Calculated properties

* Te2O2SeS (Pm): HSE12 theoretical band gap 2.37 eV
* ordered Sc0.5Ga0.5N (P3m1), -3% strain applied along the [1-100] axis: DD-r²SCANH theoretical band gap 3.64 eV
* GaAl2P3 (P3m1): DD-PBE0 theoretical band gap 2.16 eV
* Sn4S5 (I4/m), +1.2% equibiaxial strain in (110): DFT-LDA theoretical band gap 0.00 eV
* LaGeN2F (Cmcm), -0.8% strain applied along the [100] axis: MS1 theoretical band gap 1.85 eV
* YPt4CuGa2 (P4/mmm): HSE theoretical band gap 0.00 eV
* Ta2GaC MAX phase (P63/mmc), -1.2% equibiaxial strain in (0001): r²SCAN+rVV10 theoretical band gap 0.00 eV
* Ca2AuGa3 (Cm), -0.8% strain applied along the [001] axis: GGA-PBEsol theoretical band gap 0.00 eV
* Sn5GeSi3C (Cm), at 1.5 GPa: r²SCAN+SOC theoretical band gap 0.00 eV
* Zr3GeO8 (P-43m): PBE0 theoretical band gap 6.47 eV
* bixbyite In2O3 (Ia-3), +2.4% biaxial strain parallel to (001), zero out-of-plane strain: HSE12s theoretical band gap 2.59 eV; vs expt.: unstrained In2O3 (cubic, Ia-3): band gap 2.8 eV (direct)
* Sc2Ti2SiGe (Imma): GGA-PBEsol theoretical band gap 0.00 eV